Calculated properties

crystal  space group  case  method  result  experiment
Eu4SeTe3  R-3m  -  SevenNet-0 (machine-learned potential)  lowest optical phonon frequency at Γ (imaginary shown as negative) 38.78 cm⁻¹  -
tetragonal barium peroxide  -  under uniaxial strain of -0.75% in the [001] direction  r2SCAN+D3(BJ)-ATM  lowest optical phonon frequency at Γ (imaginary shown as negative) 171.2 cm⁻¹; mean clamped-ion dielectric constant 3.381; n∞ (orientational average) 1.839; refractive index difference ne − no 0.087  unstrained BaO2 (I4/mmm): refractive index 1.85 (at 589 nm, greatest principal value)
rhombohedral Sr6Ca2N4Se  R3m  ε_biax = +1.6% in the (0001) plane  PET-MAD-S 1.6 (machine-learned potential)  lowest optical phonon frequency at Γ (imaginary shown as negative) 54.57 cm⁻¹  -
L10 VPt  -  under biaxial strain of +4.5% in the (100) plane, other dimensions fixed  vdW-DF2  lowest optical phonon frequency at Γ (imaginary shown as negative) 91.60 cm⁻¹  -
rhombohedral titanium niobium carbide (TiNb2C2)  R-3m  -  PBEsol  lowest optical phonon frequency at Γ (imaginary shown as negative) 124.9 cm⁻¹; 300 K lattice-scattering resistivity in the basal plane 24.07 micro-ohm cm; phonon-limited electrical resistivity ρc at 300 K 27.29 micro-ohm cm; e-ph coupling constant 0.207; 300 K electron mean free path 11.97 nm  -
rhombohedral KYSTe  R3m  -  HSE06  lowest optical phonon frequency at Γ (imaginary shown as negative) 94.31 cm⁻¹  -
YAgOS  R-3m  -  SevenNet-l3i5 (machine-learned potential)  lowest optical phonon frequency at Γ (imaginary shown as negative) 63.71 cm⁻¹  -
tetragonal Cs2SeI4  I4/mmm  in the unit cell of Cs2TeI4  PET-MAD-S 1.6 (machine-learned potential)  lowest optical phonon frequency at Γ (imaginary shown as negative) 16.18 cm⁻¹  -
tetragonal cesium silver chloride (Cs2AgCl7)  I4/mmm  under uniaxial strain of +0.8% in the [001] direction  r2SCAN  lowest optical phonon frequency at Γ (imaginary shown as negative) 36.42 cm⁻¹  -
hexagonal intermetallic TiZr2  P6/mmm  -  PBEsol  lowest optical phonon frequency at Γ (imaginary shown as negative) 80.64 cm⁻¹  -
tetragonal yttrium zirconium nitride (YZr2N3)  I4/mmm  -  PBEsol  lowest optical phonon frequency at Γ (imaginary shown as negative) 177.4 cm⁻¹  -
MgCd2ZnSO3  Pm  -  PBEsol  lowest optical phonon frequency at Γ (imaginary shown as negative) 60.30 cm⁻¹  -
rhombohedral ordered HgS0.2Se0.2Te0.6  R3m  under uniaxial strain of +2% in the [0001] direction  SevenNet-l3i5 (machine-learned potential)  lowest optical phonon frequency at Γ (imaginary shown as negative) 14.52 cm⁻¹  -
cubic intermetallic Pd3In  Pm-3m  under uniaxial strain of -1% in the [001] direction  LDA  lowest optical phonon frequency at Γ (imaginary shown as negative) 126.0 cm⁻¹  -
CdTa2O6  C2/m  -  PET-OMAD-S (machine-learned potential)  lowest optical phonon frequency at Γ (imaginary shown as negative) 80.87 cm⁻¹; directionally averaged lattice thermal conductivity κL at 300 K 4.080 W/(m K); mean κ_lat of the monoisotopic crystal at T = 300 K 4.091 W/(m K)  -
Cs4BeAs2  R-3m  on the lattice of Cs4BeP2  BEEF-vdW  lowest optical phonon frequency at Γ (imaginary shown as negative) 31.08 cm⁻¹  -
cubic tin platinum germanide (SnPtGe)  F-43m  -  PET-OMat-S (machine-learned potential)  lowest optical phonon frequency at Γ (imaginary shown as negative) 124.5 cm⁻¹  -
rhombohedral Ba2AuO2F  R-3m  -  PET-OMAD-S (machine-learned potential)  lowest optical phonon frequency at Γ (imaginary shown as negative) 44.44 cm⁻¹  -
MgTlAlSeTe3  P1  -  HSE06  lowest optical phonon frequency at Γ (imaginary shown as negative) 51.35 cm⁻¹  -
orthorhombic barium lead titanium oxide (BaPbTi2O6)  Pmm2  -  r2SCAN  lowest optical phonon frequency at Γ (imaginary shown as negative) 67.36 cm⁻¹; directionally averaged lattice thermal conductivity κL at 300 K 4.101 W/(m K); mean κ_lat of the monoisotopic crystal at T = 300 K 4.109 W/(m K)  -
tetragonal beryllium silver titanium selenide (BeAg2TiSe4)  I-4  -  CAM-B3LYP  lowest optical phonon frequency at Γ (imaginary shown as negative) 41.50 cm⁻¹  -
Cd3In2GaP3Se3  Cm  +1.6% biaxial strain in the (010) plane  HSE06  lowest optical phonon frequency at Γ (imaginary shown as negative) 50.08 cm⁻¹  -
orthorhombic barium copper silver germanide (Ba2CuAgGe6)  Amm2  -  r2SCAN  lowest optical phonon frequency at Γ (imaginary shown as negative) 73.75 cm⁻¹  -
BaCaAu2Ag2  P-3m1  at 4 GPa  SevenNet-l3i5 (machine-learned potential)  lowest optical phonon frequency at Γ (imaginary shown as negative) 47.11 cm⁻¹  -